First-principles data

r2SCAN meta-GGA gives a Zn atom (bonded to 4 O; 2.56 Å from the defect) at interstitial H (charge +1; as a hydroxyl; nearest metals Zn at 2.4 Å, Zn at 2.4 Å, Zn at 2.6 Å, Zn at 2.8 Å and Zn at 2.8 Å) in a-GaZnO (Ga:Zn = 1:5) (remark: not checked against measurements; a learned potential made the glass; includes a lasting rearrangement of the glass; without the cell's charged background, about 0.2 eV higher per unit of positive charge; with the core hole its sign may differ) an initial-state chemical shift of the Zn 1s binding energy from its mean in the defect-free film of -0.05 eV and an initial-state chemical shift of the Zn 1s XPS binding energy from the same atom's defect-free value of 0.18 eV.

r2SCAN meta-GGA predicts that an In atom (bonded to 5 O; to 6 O without the defect; 2.71 Å from the defect) at an O vacancy (charge +2; the missing O was bonded to 3 In and 1 Ga; nearest metals In at 2.1 Å, Ga at 2.1 Å, In at 2.4 Å, In at 2.7 Å and Ga at 3.1 Å) in a-InGaO (In:Ga = 2:1) (remark: not checked against measurements; a learned potential made the glass; without the cell's charged background, about 0.2 eV higher per unit of positive charge; with the core hole its sign may differ) has an initial-state chemical shift of the In 1s binding energy from its mean in the defect-free film of 0.47 eV and an initial-state chemical shift of the In 1s XPS binding energy from the same atom's defect-free value of 0.46 eV.